DFT results

AlC$_2$GeMo$_4$ in P-6m2, No. 187 / DFT (r2SCAN) / energy of formation: -0.1 eV/atom
ZrTiSnS6 in P3m1 / hybrid DFT (HSE06) (remark: doubtful: it includes the strain energy of another functional's geometry) / energy of formation: -1.2 eV/atom